DFT results

We ran HSE06 on a Pb substitutional on Ga (PbGa) in CuAu-I GaAlAs<sub>2</sub> (alloy with an ordered atomic arrangement) and found that its distance from the Pb atom to its nearest neighbour, As (charge +1) is 2.64 Å, its displacement of the Pb atom from the lattice site (charge +1) is 0.01 Å, its distance from the Pb atom to its nearest neighbour, As (charge 0) is 2.73 Å, its displacement of the Pb atom from the lattice site (charge 0) is 0.07 Å, its distance from the Pb atom to its nearest neighbour, As (charge -1) is 2.79 Å and its displacement of the Pb atom from the lattice site (charge -1) is 0.40 Å.